Simulation summary

Formula  Space group  Case  Theory  Remark  Defect formation enthalpy ΔH_f [eV]
monoclinic RbCuCl3 (rubidium copper trichloride)  C2/c  neutral vacancy on the Cl sublattice (VCl) (site 2 of 3), 40-site supercell, all Δμ = 0 relative to the elemental phases  MACE-MPA-0 (machine-learned potential)  -  0.8
hexagonal AlHf4C2Te  P-6m2  neutral vacancy on the Hf sublattice (VHf) (site 1 of 2), 32-site supercell, all Δμ = 0 relative to the elemental phases  r²SCAN  -  3.5
NaAlSe2  C2/m  neutral Se vacancy (4-fold site), 32-atom cell, from the pure elements  GGA-PBEsol  -  3.0
IrCo6Ni5  Cmmm  neutral Ni-on-Co antisite (next to 4 Co, 2 Ir and 6 Ni), 36-atom cell, from the pure elements  MACE-MPA-0 (machine-learned potential)  -  -0.1
Zr2Ti2GeSi  P4mm  neutral Ti-on-Zr antisite (next to 1 Ge and 4 Si), 24-atom cell, from the pure elements  optB86b-vdW  doubtful: it includes the strain energy of another functional's geometry  0.7
tetragonal AlGa2InSb4  P-4m2  neutral vacancy on the Ga sublattice (VGa), 32-site supercell, all Δμ = 0 relative to the elemental phases  MACE-MPA-0+D3(BJ) (machine-learned potential)  -  1.3
In3Ga4AlAs8  Amm2  neutral Al-on-In antisite (site 1 of 3), 32-atom cell, from the pure elements  r²SCAN  -  -0.6
rhombohedral MoHf4C3N2  R-3m  neutral vacancy on the Hf sublattice (VHf) (site 1 of 2), 30-site supercell, all Δμ = 0 relative to the elemental phases  r²SCAN  -  5.2